First-principles data

Crystal  Space group  Case  Functional  Remark  Result  measured
intermetallic Ta8Pt (001) surface  #69  20.5-Å-thick slab  HSE03  -  WF 4.82 eV  -
zirconium nickel boride (ZrNi5B2)  #71  (100) face, 8.4-Å-thick slab  r2SCAN+rVV10  -  DOS near EF (about ±0.2 eV) 0.491 states/eV per atom  -
strontium tantalum oxide (Sr2Ta2O7)  #12  S incorporated on the O sublattice (3-fold site), 1 out of 21  HISS  doubtful: the cell isn't fully relaxed  computed largest spacing between adjacent energy levels near the Fermi level 5.516 eV; computed highest occupied to lowest unoccupied eigenvalue gap 5.516 eV  undoped Sr2Ta2O7 (Cmcm): band gap 4.6 eV (powder)
titanium molybdenum germanide (TiMo2Ge6)  #21  -  HSE06  -  computed energy band gap 0.00 eV  -
zirconium cobalt silicide (ZrCoSi)  #129  (100) face, 16.7-Å-thick slab  HSE06  -  WF 3.85 eV  -
intermetallic Y2FeIrGa4  #38  -  HSE06  not the ground state; doubtful: it includes the strain energy of another functional's geometry  ΔEf -0.66 eV per atom  -
HfTiC2  Pmmn  (100) surface, 9.5 Å film  HISS+SOC  doubtful: it includes the strain energy of another functional's geometry  surface energy γ 4.01 J/m^2  -
tetradymite-type Bi2Te2Se  #166  As incorporated on the Bi sublattice, 1 out of 14  r2SCAN+D4  -  computed largest spacing between adjacent energy levels near the Fermi level 0.634 eV; computed highest occupied to lowest unoccupied eigenvalue gap 0.634 eV  undoped Bi2Te2Se (R-3m): band gap 0.3 eV